Computed values

Formula & Symmetry & Case & Method & Remark & Result \\
\hline
orthorhombic ordered Hg₀.₂₅Mg₀.₇₅Te & Amm2 & uniaxial [001] strain of +2% & r²SCAN+D4 & doubtful & one-third of the trace of the high-frequency dielectric tensor 6.365; orientationally averaged refractive index in the long-wavelength limit 2.523 \\
Al5As3Se3 & Pmm2 & - & PBEsol & doubtful & one-third of the trace of the high-frequency dielectric tensor 7.733; mean κ_lat (T = 300 K) 10.39 W/m-K; isotopically pure lattice thermal conductivity κ_pure at 300 K, averaged over x, y and z 10.77 W/m-K; orientationally averaged refractive index in the long-wavelength limit 2.781 \\
cubic Rb₃OI & Pm3̄m & - & N12 & doubtful & one-third of the trace of the high-frequency dielectric tensor 3.424; orientationally averaged refractive index in the long-wavelength limit 1.850 \\
tetragonal LaNaOTe & P4/nmm & - & BLYP & - & one-third of the trace of the high-frequency dielectric tensor 5.890; orientationally averaged refractive index in the long-wavelength limit 2.427; birefringence n∥ − n⊥ relative to the optic axis -0.105 \\
trigonal MgBeZnSe₃ & P3m1 & under +3.6% shear between [11̄00] and [0001] & N12 & - & one-third of the trace of the high-frequency dielectric tensor 5.841; orientationally averaged refractive index in the long-wavelength limit 2.417 \\
orthorhombic ordered ZnS₀.₂₅Se₀.₅Te₀.₂₅ & Amm2 & - & PBEsol & doubtful & one-third of the trace of the high-frequency dielectric tensor 7.719; orientationally averaged refractive index in the long-wavelength limit 2.778 \\
monoclinic NaHgI₃ & C2/m & - & PBEsol & - & one-third of the trace of the high-frequency dielectric tensor 4.695; orientationally averaged refractive index in the long-wavelength limit 2.167 \\
monoclinic Pb₃CdSe₄ & C2/m & - & PBEsol & doubtful & one-third of the trace of the high-frequency dielectric tensor 19.38; orientationally averaged refractive index in the long-wavelength limit 4.402 \\
monoclinic Fr₂Ga₂P₂O & C2/m & - & PBEsol & doubtful & one-third of the trace of the high-frequency dielectric tensor 6.922; orientationally averaged refractive index in the long-wavelength limit 2.631 \\
orthorhombic ordered Mg₀.₂Cd₀.₈S₀.₂Se₀.₈ & Imm2 & - & PBEsol & doubtful & one-third of the trace of the high-frequency dielectric tensor 6.905; orientationally averaged refractive index in the long-wavelength limit 2.628 \\
monoclinic K₂CaSn₂S₄ & C2/m & biaxially strained by +3.6% in the (100) plane & PBEsol & doubtful & one-third of the trace of the high-frequency dielectric tensor 5.772; orientationally averaged refractive index in the long-wavelength limit 2.402 \\
KLiSe & Pnma & - & PBEsol & - & one-third of the trace of the high-frequency dielectric tensor 4.282; orientationally averaged refractive index in the long-wavelength limit 2.069 \\